LDA gives the (110) face of zinc-blende Sn0.5Ge0.5 (slab thickness 8.6 Å, H-passivated) (remark: doubtful: it includes the strain energy of another functional's geometry) a γ (relative to bulk and molecular H2) of 0.371 J m-2.
PBEsol gives Zn substituting for Pd in PtPdSi [C2/m] (1 in 8) a lattice parameter a of 6.948 Å, a b of 4.010 Å, a c-axis length of 6.964 Å, an average distance from the dopant site to its 10 nearest neighbors of 2.677 Å and a per-atom volume change ΔV/V_0 of 0.333 %.
r2SCAN predicts that WMoIrCoCu4 [#38] has a D(E) averaged from about 0.4 eV below to about 0.4 eV above E_F of 0.852 states/eV per atom and an energy of mixing ΔE_mix (reference states: WMoIrCo5 and WMoIrCu5, both in space group Amm2) of 41.89 meV per atom.
PET-OMat-S+D3(BJ) (machine-learned potential) predicts that a neutral S-on-Mo antisite (next to 6 S) in WMoS3Se [P3m1] (36-atom cell, from the pure elements) has a formation enthalpy of 5.39 eV.
PBEsol gives the (110) face of LaTiSi2 [#31] (10.1 Å slab) a D(E) averaged from about 0.2 eV below to about 0.2 eV above E_F of 0.775 states/eV per atom.
PBE+D3(BJ) predicts that a 2D slab of CdI2-type HfS2 (2-layer) has an IP of 6.31 eV.
r2SCAN predicts that Cu substituting for Fe (site 3 of 3) in Fe7Ru [P-6m2] (1 in 21) (remark: doubtful: the cells may be in different spin or electronic states, so their differences needn't come from the stated change) has a ΔE_sub of -9.95 eV.
r2SCAN predicts that a neutral vacant N site (next to 3 Ge and 1 Si) in ordered Si0.5Ge2.5N4 [#166] (28-site supercell, all Δμ = 0 relative to the elemental phases) (remark: doubtful: it includes the strain energy of another functional's geometry) has a formation enthalpy of 2.93 eV.
LDA predicts that As substituting for Si in Ge7Si [R3] (1 in 4) has a lattice parameter a of 9.692 Å, a c-axis length of 5.957 Å, an average distance from the dopant site to its 4 nearest neighbors of 2.503 Å and a per-atom volume change ΔV/V_0 of 0.888 %.
r2SCAN predicts that the (11-20) face of KNaGe7 [#156] (12.6 Å slab) has a workfunction of 2.65 eV.
PBEsol predicts that BaN2 [#15] has a D(E) averaged from about 0.2 eV below to about 0.2 eV above E_F of 0.473 states/eV per atom.
r2SCAN gives a neutral vacant Ge site (site 3 of 3) in Ge3Si11 [#8] (supercell size: 56 atoms) an average outward relaxation of the first-neighbor shell around the defect of -0.301 Å and a largest displacement magnitude among host-lattice atoms of 0.435 Å.